Calculated properties

Bi5Sb3 (R3m), Sn substituting for Bi (next to 3 Sb), 5% Sn
functional: DFT-LDA
theoretical energy gap between occupied and unoccupied states: 0.000 eV

AlAs, (110) surface plane, 6.1 Å film
functional: GGA-PBE
surface energy: 0.76 J m-2

CuAu-ordered InAlAs2, As_i[0] defect, 32-atom cell, from the pure elements
functional: GGA-PBEsol
remark: doubtful: it includes the strain energy of another functional's geometry
formation energy: 2.55 eV

GeBiSbTe4 (P2_1/m), atomically thin sheet, 2 layers
functional: DFT-LDA
electron affinity χ: 4.39 eV

RuNiGe2 (P2_1/m)
functional: PET-OMat-S (machine-learned potential)
bulk modulus B_0: 148 GPa

TiReSi (P31m), Ag_Re defect, 1 in 9
functional: AM05
remark: doubtful: it includes the strain energy of another functional's geometry
substitution energy: 1.79 eV

KNiS2 (C2/c), (001) surface, 10.2 Å film
functional: GGA-PBE
workfunction: 4.83 eV

hexagonal perovskite RbNiCl3, Cu_Ni defect, 1 in 6
functional: GGA-PBEsol
remark: doubtful: the moment doesn't fit the electron count, so bands are partly filled on this k-mesh
net spin magnetisation per cell: 10.85 μ_B
largest atomic spin magnetic moment: 1.413 μ_B